Computed values

r2SCAN+SOC predicts that orthorhombic Nb5Pb [No. 65] (-1% biaxial strain parallel to (010)) has a density of states within about 0.2 eV of the Fermi level of 0.767 states/eV per atom.
DFT-r2SCAN gives tetragonal BaCuGa3 [No. 107] ((001) plane strained biaxially by +2.4%, remaining dimensions unchanged) a density of states within about 0.2 eV of the Fermi level of 0.411 states/eV per atom, an energy relative to the unstrained cell of 9.273 meV/atom and a mean in-plane stress, positive in tension of 2.779 GPa.
HISS gives tetragonal VMnAl2 [No. 123] ((001) plane strained biaxially by +3%, remaining dimensions unchanged) a density of states within about 0.2 eV of the Fermi level of 0.389 states/eV per atom, a spin polarisation near the Fermi level of -67.36 % and a largest spin moment on one atom of 3.646 μB.
DFT-PBEsol gives trigonal Zr6C [No. 162] a density of states within about 0.2 eV of the Fermi level of 0.962 states/eV per atom, a shear modulus (Hill average) of 47.85 GPa, a Young's modulus (Hill average) of 124.9 GPa, an elastic constant C11 of 177.9 GPa, an elastic constant C12 of 69.62 GPa and an elastic constant C13 of 73.48 GPa.
PBEsol+SOC gives Zr3FeSe6 [R-3] a density of states within about 0.2 eV of the Fermi level of 0.644 states/eV per atom, a largest spin moment on one atom of 2.875 μB and a largest orbital moment on one atom, in size of 0.186 μB.
AM05 gives tetragonal V2CoNiSi2 [No. 115] (-1% biaxial strain parallel to (001)) a density of states within about 0.2 eV of the Fermi level of 1.068 states/eV per atom and a largest spin moment on one atom of 0.001 μB.
DFT-HSE06 gives cubic Ag3BiSe4 [No. 215] a density of states within about 0.2 eV of the Fermi level of 0.212 states/eV per atom.
DFT-HSE06 gives tetragonal CuSiP2 [No. 122] (under uniaxial strain of -3.6% in the [100] direction, other dimensions fixed) a density of states within about 0.2 eV of the Fermi level of 0.407 states/eV per atom.
OFR2 gives rhombohedral GaIn4AsSb4 [No. 160] a density of states within about 0.2 eV of the Fermi level of 0.069 states/eV per atom.
DFT-PBEsol gives rhombohedral RbSmO2 [No. 166] (under uniaxial strain of +0.75% in the [0001] direction) a density of states within about 0.2 eV of the Fermi level of 1.610 states/eV per atom, a mean Fermi velocity of 0.528 10⁵ m/s, a spin polarisation near the Fermi level of 100 %, a largest spin moment on one atom of 5.034 μB, an energy relative to the unstrained cell of 0.272 meV/atom and a uniaxial stress, positive in tension of 0.865 GPa.
MS-B86bl predicts that PtAgSn6 [R-3] has a density of states within about 0.2 eV of the Fermi level of 0.444 states/eV per atom.
HLE17 predicts that orthorhombic Ba2LiAuIn4 [No. 38] has a density of states within about 0.2 eV of the Fermi level of 0.508 states/eV per atom.
r2SCAN+SOC predicts that NiAs-type nickel selenide has a density of states within about 0.2 eV of the Fermi level of 0.570 states/eV per atom.
DFT-PBEsol predicts that orthorhombic NiO2F [No. 20] has a density of states within about 0.2 eV of the Fermi level of 0.560 states/eV per atom, a shear modulus (Hill average) of 45.06 GPa, a Young's modulus (Hill average) of 117.5 GPa, a Poisson's ratio (Hill average) of 0.304, a longitudinal speed of sound in a polycrystal of 5.735 km/s and a transverse speed of sound in a polycrystal of 3.043 km/s.
WC predicts that monoclinic Ni3AgSn2Sb [No. 8] (12 GPa) has a density of states within about 0.2 eV of the Fermi level of 0.426 states/eV per atom.
DFT (LDA) gives Ti3Ru2In3 [P-62m] a density of states within about 0.2 eV of the Fermi level of 0.788 states/eV per atom.
MS1 predicts that trigonal InAl2N2As [No. 156] has a density of states within about 0.2 eV of the Fermi level of 0.099 states/eV per atom.
DFT-PBEsol predicts that Rh3Ag2Cu2 [I4mm] has a density of states within about 0.2 eV of the Fermi level of 0.975 states/eV per atom.
HSE06+D3(BJ) predicts that MoSe2 [P21/m] (-3.6% biaxial strain in the (001) plane) has a density of states within about 0.2 eV of the Fermi level of 0.113 states/eV per atom.
optB88-vdW predicts that Sc2PdSb3 [P-4m2] (remark: doubtful) has a density of states within about 0.2 eV of the Fermi level of 0.632 states/eV per atom.
WC gives an isolated sheet of Re2S2SeTe (with the lattice vectors of W2S2SeTe) a density of states within about 0.2 eV of the Fermi level of 0.397 states/eV per atom.
DFT (LDA) gives Sc2NbAs3 [I4/mmm] a density of states within about 0.2 eV of the Fermi level of 0.582 states/eV per atom.
DFT-HSE06 predicts that hexagonal SrIr3Ga2 [No. 191] ([1-100], [11-20] shear strain component = +3.38%) (remark: doubtful) has a density of states within about 0.2 eV of the Fermi level of 0.328 states/eV per atom.
DFT-r2SCAN predicts that monoclinic La3Cu2Ga4 [No. 12] has a density of states within about 0.2 eV of the Fermi level of 0.566 states/eV per atom.
DFT-PBEsol gives hexagonal LiNi5 [No. 189] a density of states within about 0.2 eV of the Fermi level of 1.449 states/eV per atom, a spin polarisation near the Fermi level of -72.66 %, a largest spin moment on one atom of 0.564 μB, a magnetocrystalline anisotropy (positive for an easy axis) of 0.071 meV/atom, a magnetocrystalline anisotropy per volume (positive for an easy axis) of 1.089 MJ/m³ and an orbital moment of the most magnetic element of 0.043 μB.
BEEF-vdW predicts that hexagonal YAgAl [No. 194] (with the lattice vectors of YZnAl) has a density of states within about 0.2 eV of the Fermi level of 0.703 states/eV per atom.
vdW-DF-C09 gives cubic Co2NiAl [No. 225] (under uniaxial strain of +1.6% in the [111] direction) a density of states within about 0.2 eV of the Fermi level of 1.054 states/eV per atom, a mean Fermi velocity of 1.978 10⁵ m/s, a spin polarisation near the Fermi level of -56.70 % and a largest spin moment on one atom of 0.906 μB.
SOGGA11 predicts that D019 Ti3In [P63/mmc] (+0.5% biaxial strain in the (0001) plane) has a density of states within about 0.2 eV of the Fermi level of 1.067 states/eV per atom, an energy relative to the unstrained cell of 0.172 meV/atom and a mean in-plane stress, positive in tension of 0.941 GPa.
DFT-PBEsol predicts that orthorhombic TaMoN2 [No. 51] has a density of states within about 0.2 eV of the Fermi level of 0.434 states/eV per atom, a shear modulus (Hill average) of 187.6 GPa, a Young's modulus (Hill average) of 480.8 GPa, a Poisson's ratio (Hill average) of 0.281, a longitudinal speed of sound in a polycrystal of 7.033 km/s and a transverse speed of sound in a polycrystal of 3.878 km/s.
SOGGA gives delta-tungsten carbide (under uniaxial strain of +1.5% in the [11-20] direction) a density of states within about 0.2 eV of the Fermi level of 0.146 states/eV per atom, an energy relative to the unstrained cell of 4.129 meV/atom and a uniaxial stress, positive in tension of 8.739 GPa.
rMS-RPBEl predicts that monoclinic AgSn2InTe4 [No. 10] (+3% biaxial strain parallel to (100)) has a density of states within about 0.2 eV of the Fermi level of 0.380 states/eV per atom.
TM gives trigonal Ni6N [No. 162] a density of states within about 0.2 eV of the Fermi level of 1.053 states/eV per atom.